With HSE06+D3(BJ)//r2SCAN+rVV10, we obtain for 2-atom Rh cluster on α-SiO2(101) (cristobalite) with a surface F density of 4.9 nm⁻² (lowest form found, unreacted with the surface) (remark: the same calculation in r2SCAN+rVV10 missed its lab check; an atom lies within the surface; rests on an intact structure that is metastable against reacting with the surface; the flat form isn't level) an average adatom–adatom binding energy per atom of the cluster, isolated-adatom reference (positive = attractive) of 0.63 eV and an energy to remove one atom from the cluster as an isolated adatom of 1.25 eV.
With RPBE, we obtain for 4-atom Co cluster on the Rh(111) surface (lowest form found, unreacted with the surface) (remark: the same calculation in r2SCAN+rVV10 missed its lab check) an average adatom–adatom binding energy per atom of the cluster, isolated-adatom reference (positive = attractive) of 0.44 eV, an energy to remove one atom from the cluster as an isolated adatom of 0.52 eV, a formation energy per metal atom (reference: bulk metal) of 0.72 eV, a per-atom atomisation energy of the adsorbed cluster into gas-phase atoms, leaving the clean slab of 3.63 eV and a fragmentation energy, N → 2 + 2 atoms, both fragments adsorbed of 1.06 eV.